Calculated properties

r²SCAN run on fluorite-type Al2Cu (remark: without LO-TO splitting) finished: ω_max(Γ) = 287 1/cm